YHSe2 [P21/m], sheet, 2 layers | HLE17 | VBM depth below vacuum: 7.5 eV
TaW₂MoP₄ [P-6m2], Cl atom occupying a P lattice site (Cl_P) (next to 3 Ta and 3 W), 1 in 16 | r2SCAN meta-GGA | substitution energy: 3.1 eV
Pt3GeBi5 [P31m] | DFT (PBEsol) (remark: without LO-TO splitting) | maximum zone-center phonon frequency (no LO-TO splitting): 218 cm⁻¹
Ca₂AuAg [Fm-3m], neutral Au vacancy (V_Au), 32-atom cell, from the pure elements | HSE06 hybrid DFT (remark: doubtful: it includes the strain energy of another functional's geometry) | E_form: 1.7 eV
Sc4BiAs2 [P21/m], neutral Bi vacancy, 28-atom cell, from the pure elements | r2SCAN meta-GGA | E_form: 3.3 eV
CsRbPdS₂ [Imm2] | DFT (PBEsol) | harmonic mean of the directional hole effective masses: 1.118 m₀ | G_Hill: 15.93 GPa | VRH-averaged elastic modulus E: 41.49 GPa | VRH Poisson's ratio: 0.302 | longitudinal sound velocity vl (polycrystalline): 3.419 km/s
TaSn₂ [P6₂22], (0001) face, 9.8 Å film | r2SCAN meta-GGA | work function Φ: 4.3 eV
Au5GaSn4 [P1], neutral Au vacancy (site 4 of 5), 30-atom cell, from the pure elements | HSE06 hybrid DFT (remark: doubtful: it includes the strain energy of another functional's geometry) | E_form: 0.6 eV
ordered Ta₅Ge₂.₅Si₀.₅ [I422] | r2SCAN meta-GGA | E_f: -0.4 eV per atom
Cu₅Al₄ [I4/mmm] | DFT (PBEsol) | DOS within ~0.4 eV of EF: 0.313 states/eV per atom
Ca2ZrSnP2N2 [P2/m] | r2SCAN meta-GGA (remark: doubtful: the cell and its end members may not have kept one structure) | enthalpy of mixing ΔH_mix from the P2/m end members Ca₂ZrSnN₄ and Ca₂ZrSnP₄: 327.7 meV per atom
In2Ga2BAs5 [I-4m2], Bi substituting for As (next to 4 Ga), 1 in 25 | HSE06 hybrid DFT | computed largest eigenvalue gap in the neighborhood of the Fermi level: 0.470 eV | computed occupied-unoccupied gap: 0.470 eV